First-principles data

monoclinic TiTaVIr3Ge2Bi (Cm); r²SCAN; volume: 18.2 Å³ per atom